crystal	case	method	remark	parent-crystal ΔE vs. bulk monoclinic (P21/c) [meV per cation]
a free-standing (100) film of 7 cation layers cut from polar orthorhombic (Pmn21) HfO2	indexed on a 3.4 × 5.1 × 3.8 Å cell, bare	PBEsol on r2SCAN+rVV10 geometries	not checked against measurements	115.1
unsupported (001) nanosheet comprising 6 cationic layers of orthorhombic Pca21-Hf0.5Zr0.5O2	2 O removed per 26 Å² on each side and 2 F added for each one removed, polar axis along [001], Hf and Zr on alternating planes, faces identified by the as-cut polarization	PBEsol on r2SCAN+rVV10 geometries	not checked against measurements	55.8
free-standing ZrO2 slab (parent phase: tetragonal P42/nmc, orientation: (112), cation layers: 5)	indexing cell: 3.6 × 3.6 × 5.2 Å, adsorbates: none, symmetry: constrained	PBEsol on r2SCAN+rVV10 geometries	not checked against measurements	78.7